* rhombohedral Bi2Se3 (space group R-3m), Pb on Bi's site: HSE06 Pb–Se nearest-neighbour bond length for charge +1 2.88 Å, off-center displacement of Pb (charge state +1) 0.14 Å, Pb–Se nearest-neighbour bond length for charge -1 2.96 Å, off-center displacement of Pb (charge state -1) 0.07 Å
* antimonselite (Sb2Se3), Pb_Sb, on the 4c site with 6 Se neighbours at a mean 2.95 Å: r²SCAN+rVV10 Pb–Se nearest-neighbour bond length for charge +1 2.93 Å, off-center displacement of Pb (charge state +1) 0.58 Å